## 3C-SiC (F-43m), Zr on Si's site, neutral, 1e20 defects/cm³
PBEsol (partly with r2SCAN force constants) + T-matrix and Boltzmann transport results
remark: the same calculation in r2SCAN missed its lab check; from a small supercell, whose images affect the defect strongly
mean phonon-defect scattering rate at 2 THz (mass perturbation only): 0.47 ns⁻¹
mean phonon-defect scattering rate at 3 THz (mass perturbation only): 3.4 ns⁻¹
mean phonon-defect scattering rate at 4 THz (mass perturbation only): 20 ns⁻¹
mean phonon-defect scattering rate at 6 THz (mass perturbation only): 280 ns⁻¹
mean phonon-defect scattering rate at 8 THz (mass perturbation only): 84 ns⁻¹
mean phonon-defect scattering rate at 12 THz (mass perturbation only): 56 ns⁻¹